With r2SCAN, we obtain for Pd3Tl2Se2 in R-3m a D(E) averaged from about 0.4 eV below to about 0.4 eV above E_F of 0.516 states/eV per atom, a Voigt–Reuss–Hill shear modulus of 17.36 GPa, a Hill-averaged Young's modulus of 47.05 GPa, a c11 of 85.18 GPa, a c12 of 57.16 GPa and a c13 of 36.30 GPa. Calculations on SrRuFeGe2 in I-4m2 with rMS-RPBEl yield a D(E) averaged from about 0.4 eV below to about 0.4 eV above E_F of 0.530 states/eV per atom, a spin polarization near E_F of -33.84 % and a maximum site-projected spin moment of 2.088 μB. With rev-vdW-DF2, we obtain for WC-type WN a D(E) averaged from about 0.4 eV below to about 0.4 eV above E_F of 0.527 states/eV per atom. Calculations on neutral Ca on the Pt site in orthorhombic PtMg2Ca in Pnma, orthorhombic (32-atom cell) with mBEEF yield a D(E) averaged from about 0.4 eV below to about 0.4 eV above E_F of 0.491 states/eV per atom. Calculations on a neutral vacant In site in tetragonal SnInRu2 in P4/mmm, tetragonal (32-atom cell) with r2SCAN (remark: doubtful) yield a D(E) averaged from about 0.4 eV below to about 0.4 eV above E_F of 0.801 states/eV per atom. Calculations on Cu-site Co (site 3 of 4) in tetragonal Cu4Ag in P4/nmm, tetragonal (12.5% Co) with HSE06 yield a D(E) averaged from about 0.4 eV below to about 0.4 eV above E_F of 0.266 states/eV per atom, a spin polarization near E_F of -12.03 %, a net spin magnetisation per cell of 2.26 μB and a maximum site-projected spin moment of 2.377 μB. Calculations on tetragonal Au2Nb3 in I4/mmm, tetragonal with AM05 yield a D(E) averaged from about 0.4 eV below to about 0.4 eV above E_F of 0.648 states/eV per atom. With HSE06, we obtain for tetragonal Ru2LaMgGe2 in P4mm, tetragonal a D(E) averaged from about 0.4 eV below to about 0.4 eV above E_F of 0.308 states/eV per atom. Calculations on S-site P (3-fold site) in rhombohedral Cr6LaS8 in R-3, rhombohedral (1 in 16) with vdW-DF-cx yield a D(E) averaged from about 0.4 eV below to about 0.4 eV above E_F of 0.425 states/eV per atom. Calculations on Hf2MnRh in P4/mmm with HSE06 yield a D(E) averaged from about 0.4 eV below to about 0.4 eV above E_F of 0.206 states/eV per atom. Calculations on Al substituting for Ga (8-fold site) in Ca2Au4AgGa3 in P-4m2 (16.7% Al) with N12 yield a D(E) averaged from about 0.4 eV below to about 0.4 eV above E_F of 0.430 states/eV per atom. Calculations on a neutral vacant Y site in monoclinic Fe2Y2CSi2 in C2/m, monoclinic (28-atom cell) with HSE12 yield a D(E) averaged from about 0.4 eV below to about 0.4 eV above E_F of 0.267 states/eV per atom. With HSE06, we obtain for neutral Au on the Zn site (site 2 of 3) in orthorhombic Zn3AuNi4 in Pmma, orthorhombic (32-atom cell) a D(E) averaged from about 0.4 eV below to about 0.4 eV above E_F of 0.320 states/eV per atom. Calculations on orthorhombic ordered BaIn2.5Ga1.5 in C222, orthorhombic with r2SCAN yield a D(E) averaged from about 0.4 eV below to about 0.4 eV above E_F of 0.269 states/eV per atom. With LDA, we obtain for TaNb2Ag6 in R-3m a D(E) averaged from about 0.4 eV below to about 0.4 eV above E_F of 0.424 states/eV per atom. Calculations on cubic Cu5Pd5B2 in F-43m, cubic with HSE06 yield a D(E) averaged from about 0.4 eV below to about 0.4 eV above E_F of 0.224 states/eV per atom. Calculations on hexagonal Sc2Se in P63/mmc, hexagonal with HSE12s yield a D(E) averaged from about 0.4 eV below to about 0.4 eV above E_F of 1.096 states/eV per atom. With PBEsol, we obtain for a neutral vacant Ir site in rhombohedral Cu3Ir2Mo3 in R32, rhombohedral (32-atom cell) a D(E) averaged from about 0.4 eV below to about 0.4 eV above E_F of 0.725 states/eV per atom. Calculations on a neutral vacant Sr site in tetragonal InZn7Sr2 in P-4m2, tetragonal (30-atom cell) with LDA yield a D(E) averaged from about 0.4 eV below to about 0.4 eV above E_F of 0.477 states/eV per atom. With HSE06, we obtain for a neutral Au vacancy in LaAu2Ge2 in I4/mmm (25-atom cell) a D(E) averaged from about 0.4 eV below to about 0.4 eV above E_F of 0.261 states/eV per atom. Calculations on monoclinic SnV3O8 in P2, monoclinic with PBEsol yield a D(E) averaged from about 0.4 eV below to about 0.4 eV above E_F of 0.438 states/eV per atom, a spin polarization near E_F of 87.81 % and a maximum site-projected spin moment of 0.943 μB. With PBEsol, we obtain for cubic PdMoTi2 in Fm-3m, cubic a D(E) averaged from about 0.4 eV below to about 0.4 eV above E_F of 0.580 states/eV per atom. With r2SCAN, we obtain for Sr-site La in tetragonal AgPdSr2 in P4/mmm, tetragonal (1 in 16) a D(E) averaged from about 0.4 eV below to about 0.4 eV above E_F of 0.504 states/eV per atom. With PBEsol, we obtain for tetragonal Ir4La2GeAs3 in P-4m2, tetragonal a D(E) averaged from about 0.4 eV below to about 0.4 eV above E_F of 0.526 states/eV per atom.